Computed values

Q: What does r²SCAN give for YPt$_{3}$H [Pm-3m]?
A: The formation enthalpy is -0.77 eV/atom.

Q: What does r2SCAN+D4 give for LiPH$_{2}$S$_{2}$ [C2/m]?
A: The formation enthalpy is -0.55 eV/atom.

Task: estimate the r²SCAN result for La$_{3}$CuGeS$_{7}$ [P6$_{3}$].
Answer: formation enthalpy -1.80 eV/atom

Task: estimate the r2SCAN+rVV10 result for barium hexafluoroplumbate [C2/m].
Answer: formation enthalpy -3.00 eV/atom

Q: What does r2SCAN+rVV10 give for In$_{3}$Se$_{3}$Br [P3m1]?
A: The formation enthalpy is -0.71 eV/atom.

Task: estimate the r²SCAN result for NaPt$_{2}$In [I4/mmm].
Answer: formation enthalpy -0.42 eV/atom

Q: What does r²SCAN give for Sr(HF)$_{2}$(HF$_{2}$)F [P1]?
A: The formation enthalpy is -2.53 eV/atom.

Q: What does r²SCAN give for SrPbS$_{2}$ [P4/mmm]?
A: The formation enthalpy is -1.58 eV/atom.

Q: What does r²SCAN give for SrMgAu [Pnma]?
A: The formation enthalpy is -0.63 eV/atom.

Q: What does r2SCAN+rVV10 give for Al$_{2}$SnO(BO$_{3}$)$_{2}$ [R-3]?
A: The formation enthalpy is -2.62 eV/atom.

Q: What does r²SCAN give for CaNiZnSi$_{2}$ [I4mm]?
A: The formation enthalpy is -0.40 eV/atom.

Q: What does r²SCAN give for LiZr$_{2}$MoIn$_{2}$ [P4/mmm]?
A: The formation enthalpy is -0.27 eV/atom.

Task: estimate the HSE06 result for K$_{2}$TiWN$_{4}$ [I-4].
Answer: formation enthalpy -0.82 eV/atom

Q: What does r²SCAN give for PdAsS [P2$_{1}$3]?
A: The formation enthalpy is -0.41 eV/atom.

Q: What does r²SCAN give for Al$_{2}$BP$_{3}$O$_{12}$ [C2]?
A: The formation enthalpy is -2.70 eV/atom.

Q: What does r²SCAN give for calcium bromide chloride [Pca2$_{1}$]?
A: The formation enthalpy is -2.49 eV/atom.

Q: What does PBEsol give for Cs$_{4}$PtAu$_{3}$ [C2/m]?
A: The formation enthalpy is -0.19 eV/atom.

Q: What does r2SCAN+rVV10 give for KLiBe$_{5}$F$_{12}$ [P2$_{1}$]?
A: The formation enthalpy is -3.43 eV/atom.

Task: estimate the r²SCAN result for VReO$_{6}$ [P1].
Answer: formation enthalpy -1.98 eV/atom

Task: estimate the r²SCAN result for YbGa$_{2}$ [Fd-3m].
Answer: formation enthalpy -0.56 eV/atom

Q: What does r2SCAN+rVV10 give for MgIn2F4 [I4/mmm]?
A: The formation enthalpy is -2.62 eV/atom.

Task: estimate the r2SCAN+rVV10 result for beta-vanadium pentoxide.
Answer: formation enthalpy -2.42 eV/atom
Measurements on V2O5 (orthorhombic, Pmmn) find a formation enthalpy of -1551 kJ/mol (298 K).

Q: What does r2SCAN+rVV10 give for CaTlP [P6$_{3}$/mmc]?
A: The formation enthalpy is -0.65 eV/atom.

Task: estimate the HSE06 result for ordered In$_{0.5}$Ga$_{1.5}$O$_{3}$ [R3].
Answer: formation enthalpy -1.82 eV/atom